First-principles data

DFT (LDA) predicts that polar orthorhombic (Pca21) Hf$_{0.5}$Zr$_{0.5}$O$_{2}$ ((011) film at +3% biaxial strain, one quasi-random Hf16Zr16O64 cell, uniform polarization reversal through the tetragonal structure) (remark: not checked against measurements; the tetragonal structure is distorted) has a P$_{s}$ = ΔP/2 along the c axis of 49.1 μC/cm².
DFT (PBEsol) predicts that AlN (wurtzite), Y content 33.3% of cation sites ((0001) film at -1% biaxial strain, one quasi-random Al32Y16N48 cell, uniform polarization reversal through the layered hexagonal structure) has a P$_{s}$ = ΔP/2 along the c axis of 110.5 μC/cm².